Computed values

1. MnCoNi₆ in P4/mmm, #123, +3% strain along the [001] axis, no transverse cell relaxation: PET-OMat-S (machine-learned potential) energy relative to the unstrained cell 7.605 meV/atom, uniaxial stress, positive in tension 7.233 GPa
2. SnWS4 in P2/m, at 3 GPa: rev-vdW-DF2 density of states within about 0.2 eV of the Fermi level 0.290 states/eV per atom
3. ordered In₀.₇₅Ga₀.₂₅S, sheet: DFT (r2SCAN) computed smallest direct gap 2.543 eV
4. BaCa₂PbO in P4/mmm, #123, (100) plane strained biaxially by +1%, remaining dimensions unchanged: RPBE computed band gap 0.00 eV
5. WReS₃Se in P3m1, #156, with the lattice vectors of TiReS₃Se: PBE+D3(BJ) mean distance to the nearest neighbour 2.429 Å, mean distance from the W site to its 6 nearest neighbours 2.487 Å
6. Mg₂Sn₂As₃ in R3m, #160, (101̄0) in-plane biaxial strain of -3%: DFT (r2SCAN) density of states within about 0.2 eV of the Fermi level 0.267 states/eV per atom
7. Bi2RuFeO6 in R3, +3% biaxial strain in the (0001) plane: DFT-PBE net magnetic moment 0.37 μB per atom
8. GeSi3C in R3m, +2.4% biaxial strain in the (0001) plane: MACE-MPA-0 (machine-learned potential) volume 17.3 Å³ per atom
9. Fe2OSe in R-3m, on the lattice of Fe2OS: DFT-PBEsol mean distance to the nearest neighbour 2.167 Å, mean distance from the Se site to its 6 nearest neighbours 2.486 Å
10. ordered Hg₀.₄Mg₀.₆S₀.₈Se₀.₂ in R3m, #160, (0001) plane strained biaxially by +2%, remaining dimensions unchanged: PW91 hole mass (harmonic mean over directions) 0.244 m_e, energy relative to the unstrained cell 7.923 meV/atom, mean in-plane stress, positive in tension 2.395 GPa
11. V2HfSi in Fm-3m: PET-OMat-S (machine-learned potential) volume 14.8 Å³ per atom
12. layered LiTiS₂ in P3̄m1, #164: rev-vdW-DF2 density of states within about 0.2 eV of the Fermi level 0.480 states/eV per atom, mean Fermi velocity 3.932 10⁵ m/s